Calculated properties

compound, space group, theory, remark, energy of mixing from Sc2Zr3Co2 and Sc2Hf3Co2 in the C2/m structure [meV/atom]
Sc2HfZr2Co2, #1, r²SCAN+rVV10, doubtful: it includes the strain energy of another functional's geometry, 1.482